1. the L12 Al3Sc(111) / one sheet of h-BN / L12 Al3Sc(111) junction, listed from the bottom up, matched at 3:16:3 surface cells, each crystal's close-packed rows turned from the last one's by 30° then 30°, the two leads aligned, taking the sheet's zigzag rows: PBEsol + Landauer transport (remark: the same calculation in r2SCAN missed its lab check on sharp joins of pure metals; an idealized interface) specific resistance 24.2 fΩ m², mean electron reflection probability 93.0 %, Landauer conductance per area 0.03850 ×10¹⁵ S/m²
2. Σ13 (001) twist grain boundary in fcc Ir: PBEsol + SOC + Landauer transport (remark: the same calculation in r2SCAN missed its lab check) specific resistance 0.635 fΩ m², mean electron reflection probability 55.0 %, Landauer conductance per area 0.8664 ×10¹⁵ S/m²
3. the Σ11 (332)[1-10] symmetric tilt grain boundary in rock-salt HfN: PBEsol + Landauer transport (remark: the same calculation in r2SCAN missed its lab check on pure metals' clean boundaries; may depend on the cell's size) specific resistance 1.71 fΩ m², mean electron reflection probability 67.0 %, Landauer conductance per area 0.3922 ×10¹⁵ S/m²